- NiAu2Zn4 intermetallic in I4/mmm, tetragonal: DFT-r2SCAN interband contribution to ε2 at 0.5 eV 77, interband contribution to ε2 at 0.75 eV 29, interband contribution to ε2 at 1 eV 15, interband contribution to ε2 at 1.25 eV 12, interband contribution to ε2 at 1.5 eV 9.7, interband contribution to ε2 at 2 eV 8.6
- MgNiRh2N (magnesium nickel rhodium nitride) in P4/mmm, tetragonal: DFT-r2SCAN interband contribution to ε2 at 3 eV 7.7, interband contribution to ε2 at 5 eV 6.4
- BaIr3Sn2 intermetallic in P6/mmm, hexagonal: DFT-r2SCAN interband contribution to ε2 at 0.5 eV 74, interband contribution to ε2 at 0.75 eV 42, interband contribution to ε2 at 1 eV 33, interband contribution to ε2 at 1.25 eV 24, interband contribution to ε2 at 1.5 eV 16, interband contribution to ε2 at 2 eV 17
- TaPt3Cu intermetallic in C2/c, monoclinic: DFT-r2SCAN interband contribution to ε2 at 0.5 eV 68, interband contribution to ε2 at 0.75 eV 46, interband contribution to ε2 at 1 eV 33, interband contribution to ε2 at 1.25 eV 28, interband contribution to ε2 at 1.5 eV 25, interband contribution to ε2 at 2 eV 27
- HfTa2Sb in Cmcm: DFT-r2SCAN interband contribution to ε2 at 0.5 eV 57, interband contribution to ε2 at 0.75 eV 45, interband contribution to ε2 at 1 eV 38, interband contribution to ε2 at 1.25 eV 31, interband contribution to ε2 at 1.5 eV 27, interband contribution to ε2 at 2 eV 19
- Hf2FeRu in P4/mmm: DFT-r2SCAN interband contribution to ε2 at 0.5 eV 45, interband contribution to ε2 at 0.75 eV 29, interband contribution to ε2 at 1 eV 31, interband contribution to ε2 at 1.25 eV 26, interband contribution to ε2 at 1.5 eV 23, interband contribution to ε2 at 2 eV 20
- ScNiSb2 (scandium nickel antimonide) in P4/nmm, tetragonal: DFT-r2SCAN interband contribution to ε2 at 3 eV 12, interband contribution to ε2 at 5 eV 8.3
- MgRhB (magnesium rhodium boride) in P6222, hexagonal: DFT-r2SCAN interband contribution to ε2 at 0.5 eV 43, interband contribution to ε2 at 0.75 eV 28, interband contribution to ε2 at 1 eV 18, interband contribution to ε2 at 1.25 eV 17, interband contribution to ε2 at 1.5 eV 25, interband contribution to ε2 at 2 eV 19
- CuIn3Ga3Ge2 (copper indium gallium germanide) in P-62m, hexagonal: DFT-r2SCAN interband contribution to ε2 at 3 eV 10, interband contribution to ε2 at 5 eV 2.8
- LaZn2 intermetallic in P6/mmm, hexagonal: DFT-r2SCAN interband contribution to ε2 at 0.5 eV 47, interband contribution to ε2 at 0.75 eV 37, interband contribution to ε2 at 1 eV 35, interband contribution to ε2 at 1.25 eV 37, interband contribution to ε2 at 1.5 eV 25, interband contribution to ε2 at 2 eV 16
- Rb2IrBr2Cl4 in I4/mmm: r2SCAN+rVV10 interband contribution to ε2 at 0.5 eV 0.23, interband contribution to ε2 at 0.75 eV 0.03, interband contribution to ε2 at 1 eV 0.39, interband contribution to ε2 at 1.25 eV 0.83, interband contribution to ε2 at 1.5 eV 0.69, interband contribution to ε2 at 2 eV 0.42
- ZrRhPdSn intermetallic in F-43m, cubic: DFT-r2SCAN interband contribution to ε2 at 3 eV 14, interband contribution to ε2 at 5 eV 14
- Hf4CuGaC2 in P-6m2: DFT-r2SCAN interband contribution to ε2 at 3 eV 11, interband contribution to ε2 at 5 eV 7.9
- Mg3Ti2TaN6 in C2/m: DFT-r2SCAN interband contribution to ε2 at 3 eV 12, interband contribution to ε2 at 5 eV 5.1
- YbSn intermetallic in P4/mmm, tetragonal: DFT-r2SCAN interband contribution to ε2 at 0.5 eV 50, interband contribution to ε2 at 0.75 eV 50, interband contribution to ε2 at 1 eV 53, interband contribution to ε2 at 1.25 eV 24, interband contribution to ε2 at 1.5 eV 17, interband contribution to ε2 at 2 eV 13
- La2Ni3Ga6 intermetallic in P-62m, hexagonal: DFT-r2SCAN interband contribution to ε2 at 3 eV 14, interband contribution to ε2 at 5 eV 9.0
- HfZr6Rh2 intermetallic in C2/m, monoclinic: DFT-r2SCAN interband contribution to ε2 at 0.5 eV 107, interband contribution to ε2 at 0.75 eV 65, interband contribution to ε2 at 1 eV 47, interband contribution to ε2 at 1.25 eV 36, interband contribution to ε2 at 1.5 eV 30, interband contribution to ε2 at 2 eV 23
- NbRuSn in P-62m: DFT-r2SCAN interband contribution to ε2 at 0.5 eV 12, interband contribution to ε2 at 0.75 eV 29, interband contribution to ε2 at 1 eV 16, interband contribution to ε2 at 1.25 eV 26, interband contribution to ε2 at 1.5 eV 32, interband contribution to ε2 at 2 eV 30
- Li2PaPt2 intermetallic in R-3m, rhombohedral: DFT-r2SCAN interband contribution to ε2 at 3 eV 13, interband contribution to ε2 at 5 eV 9.8
- Mg2CuGa8 intermetallic in P4/mmm, tetragonal: DFT-r2SCAN interband contribution to ε2 at 0.5 eV 181, interband contribution to ε2 at 0.75 eV 106, interband contribution to ε2 at 1 eV 67, interband contribution to ε2 at 1.25 eV 45, interband contribution to ε2 at 1.5 eV 38, interband contribution to ε2 at 2 eV 26
- Pr2Mn3Cu9As7 (praseodymium manganese copper arsenide) in P-6, hexagonal: DFT-r2SCAN interband contribution to ε2 at 0.5 eV 15, interband contribution to ε2 at 0.75 eV 13, interband contribution to ε2 at 1 eV 16, interband contribution to ε2 at 1.25 eV 21, interband contribution to ε2 at 1.5 eV 25, interband contribution to ε2 at 2 eV 24
- Zr2IrAl8 in P4/mmm: DFT-r2SCAN interband contribution to ε2 at 3 eV 15, interband contribution to ε2 at 5 eV 13
- BaPtIn5 in P4/mmm: DFT-r2SCAN interband contribution to ε2 at 0.5 eV 40, interband contribution to ε2 at 0.75 eV 36, interband contribution to ε2 at 1 eV 44, interband contribution to ε2 at 1.25 eV 44, interband contribution to ε2 at 1.5 eV 36, interband contribution to ε2 at 2 eV 18
- AuZn2 in I4/mmm: DFT-r2SCAN interband contribution to ε2 at 3 eV 13, interband contribution to ε2 at 5 eV 4.1